Simulation summary

According to r²SCAN, RaCoO₆At (No. 149) has a computed widest gap near the Fermi level of 0.873 eV and a computed gap between filled and empty levels of 0.873 eV.

At the BLYP level, TiHf₅C₅N (No. 10) shows a density of states within about 0.4 eV of the Fermi level of 0.169 states/eV per atom.

At the LDA level, ordered HgS₀.₂₅Se₀.₇₅ (No. 31) shows a computed gap between filled and empty levels of 0.000 eV.

According to MGGAC, a (010)-oriented surface of Ge₃Se₄ (No. 12) (9.3 Å thin film) has a density of states within about 0.2 eV of the Fermi level of 0.308 states/eV per atom.

According to HSEsol, a (100)-oriented surface of Pt₄Si (No. 129) (5.9 Å thin film) (remark: doubtful: it includes the strain energy of another functional's geometry) has a surface energy of 2.09 J/m2.

According to DD-r2SCANH+SOC, a neutral S-on-Se antisite (S_{Se}) (next to 1 Hg and 3 Zn) in HgZn₂SSe₂ (No. 156) (supercell of 24 atoms) has a computed widest gap near the Fermi level of 1.081 eV and a computed gap between filled and empty levels of 1.081 eV.

At the PBEsol level, Be₆NiO₈ (No. 225) shows an energy of formation of -2.03 eV/atom.

At the HSE06 level, Ba₂Ir₂SO₃ (No. 6) shows a computed band gap of 0.00 eV.

According to HISS+SOC, a (100)-oriented surface of ScTaO₄ (scandium tantalate) (No. 31) (7.8 Å thin film) has a computed band gap of 6.81 eV.

According to PET-MAD-S 1.6 (machine-learned potential), neutral interstitial Zr (Zrᵢ) in Zr₄NbN₄ (No. 87) (relative to the pure elements, supercell of 36 atoms) has a defect formation energy of 8.15 eV.

According to HSE06, a (110)-oriented surface of YScPt₂ (No. 225) (9.5 Å thin film) has a density of states within about 0.2 eV of the Fermi level of 0.471 states/eV per atom.

At the r2SCAN+rVV10 level, an O atom occupying a B lattice site (O_{B}) in CuAl2-type dichromium boride (12.5% O substitution) shows a density of states within about 0.4 eV of the Fermi level of 0.785 states/eV per atom.

At the PBEsol level, a Cl atom occupying a F lattice site (Cl_{F}) (site 3 of 3) in BaSn₂F₅I (No. 51) (site fraction 1/20) shows a lattice constant a of 9.250 Å, a lattice constant b of 4.293 Å, a lattice constant c of 9.207 Å, a mean distance from the doped site to its nearest neighbour of 2.573 Å and a change in volume per atom of 3.147 %.

At the BEEF-vdW level, a C atom occupying a N lattice site (C_{N}) (site 2 of 2) in TaCrN (No. 157) (site fraction 1/9) shows a substitution energy of 0.62 eV.

According to PBEsol, Ag₂Se₂S (No. 12) has a volume of 22.5 Å³/atom.

At the GFN1-xTB (tight binding) level, TiMo3Se7Te (P1) (remark: doubtful: it relaxed to a cell whose proportions differ from the given one's by over 8%) shows a density of states within about 0.4 eV of the Fermi level of 0.503 states/eV per atom.

At the HSE06 level, TiCr₂TeS₅ (No. 8) shows a computed band gap of 0.00 eV.

According to r²SCAN, a Zr atom occupying a Sc lattice site (Zr_{Sc}) in ScTi₂InC (No. 10) (site fraction 1/6) has a density of states within about 0.4 eV of the Fermi level of 0.663 states/eV per atom.

According to HSE06, Ir₃PtAl₄ (No. 123) has a density of states within about 0.4 eV of the Fermi level of 0.130 states/eV per atom.

At the HSE06 level, a (100)-oriented surface of ScAgGa (No. 71) (8.9 Å thin film) shows a work function of 4.32 eV.

At the LDA level, a (100)-oriented surface of MgZn₅O₆ (No. 12) (6.4 Å thin film) shows an electron affinity of 4.56 eV.

According to r2SCAN+rVV10, Nb substituting for Mo (site 2 of 2) in Ba3MoO6 (R-3) (1 in 4) has a net spin moment of the cell of 1 μB and a largest spin moment on one atom of 0.113 μB.

According to HSE06, a Cd atom occupying a Mg lattice site (Cd_{Mg}) (next to 7 Ag, 4 Mg and 3 Pd) in Mg₄Pd₂Ag₃ (No. 164) (site fraction 1/16) has a density of states within about 0.4 eV of the Fermi level of 0.300 states/eV per atom.

According to HSE06, the (001) surface of La3FeC3 (Cmcm) (8.2 Å film) (remark: doubtful) has a work function of 3.02 eV.

At the r²SCAN level, a (001)-oriented surface of BaAsF (No. 63) (10.7 Å thin film) shows a surface energy of 0.43 J/m2.

According to OFR2, Fe2Co4Si3Ge (Pmm2) (remark: doubtful: it includes the strain energy of another functional's geometry) has an energy of formation of -0.32 eV/atom.

At the LDA level, a neutral vacant Sn site (Va_{Sn}) (site 6 of 6) in ordered Sn₀.₃₇₅Ge₀.₅₆₂₅Si₀.₀₆₂₅ (No. 8) (supercell of 32 atoms) (remark: doubtful: a label or description may not fit the structure that was computed) shows a density of states within about 0.4 eV of the Fermi level of 0.227 states/eV per atom.

At the PBEsol+D3(BJ) level, a (311)-oriented surface of Ag (elemental silver) (No. 225) (9.8 Å thin film) shows a work function of 4.29 eV. When Ag (Fm-3m) is measured, the work function is 4.74 eV.

According to HSEsol, a two-dimensional crystal of W₂O₃I₄ (No. 12) (2 monolayers) has a computed band gap of 0.00 eV.

At the HSE06 level, a Ce atom occupying a Ti lattice site (Ce_{Ti}) in tetragonal PTO (25% Ce substitution) shows a lattice constant a of 3.898 Å, a mean distance from the doped site to its 5 nearest neighbours of 2.164 Å and a change in volume per atom of 8.671 %.

According to HSE06, a neutral vacant Sr site (Va_{Sr}) in SrZr₂Pt₂ (No. 139) (relative to the pure elements, supercell of 25 atoms) (remark: doubtful: it includes the strain energy of another functional's geometry) has a defect formation energy of 2.61 eV.

At the r2SCAN+SOC level, a neutral vacant Sn site (Va_{Sn}) (site 1 of 3) in Sn₅TeSe₅ (No. 2) (supercell of 33 atoms) shows a density of states within about 0.4 eV of the Fermi level of 0.411 states/eV per atom.